HSE06 run on rutile ruthenium dioxide, Si replacing O (Si_O), 1-in-16 replacement finished: energy of substitution = 5.7 eV
PBEsol run on zirconium disulfide (ZrS2) (Fd-3m), (0 0 1) face, 10.3 Å thick finished: EA = 5.3 eV
PBEsol run on In3 Mg1 Nb6 Zn2 (I4mm) finished: DOS within ~0.4 eV of EF = 0.498 states/eV per atom, enthalpy of mixing ΔH_mix from the P4/mmm end members Nb3ZnIn2 and Nb3ZnMg2 = -35.07 meV per atom
mBEEF run on C1 Hf2 Rh6 (Fm-3m), neutral H in an interstitial position (H_i), relative to the pure elements, supercell of 36 atoms (remark: doubtful: it includes the strain energy of another functional's geometry) finished: defect formation energy = 0.5 eV
HSE06 run on stannite CuZn2InS4, Cd replacing Zn (Cd_Zn), dopant: Cd, 6.25% finished: unit-cell parameter a = 5.501 Å, c = 11.05 Å, ⟨dNN⟩ (dopant site, 4-fold coordination) = 2.519 Å, per-atom volume change ΔV/V0 = 0.790 %
LDA run on Cl2 Cu1 Li4 N1 (Immm) finished: polycrystalline shear wave velocity = 3.171 km/s, elastic Debye temperature θD = 429.1 K
MS-B86bl run on S1 Sc4 Te5(0 1 0) slab (C2/m), 7.8 Å thick (remark: doubtful: it includes the strain energy of another functional's geometry) finished: E_surf = 0.4 J m⁻²
r²SCAN run on Cs2 Se4 Sn2 Sr1 (C2/m), neutral Sn on the Se site (Sn_Se) (7-fold site), 27-atom simulation cell finished: calculated largest spacing between adjacent energy levels near the Fermi level = 0.463 eV, calculated electronic gap between occupied and empty levels = 0.463 eV
r2SCAN+D3(BJ) run on Mo1 S8 Ta1 Ti2 (Imm2), neutral S vacancy defect (Vac_S) (site 1 of 4), relative to the pure elements, supercell of 24 atoms finished: defect formation energy = 3.4 eV
PET-OMat-S (machine-learned potential) run on NbAu (Cmme), W substituting for Nb, 1 in 16 finished: energy of substitution = 0.6 eV
MGGAC run on Ni5GaSe8 (I-4m2), neutral Se vacancy (next to 4 Ni), 28-atom cell finished: DOS within ~0.4 eV of EF = 0.628 states/eV per atom
HSE06 run on Pd1 Pt1 Se3 Te1 (Pc), neutral interstitial Pd (Pd_i), relative to the pure elements, supercell of 24 atoms (remark: doubtful: it includes the strain energy of another functional's geometry) finished: defect formation energy = 1.1 eV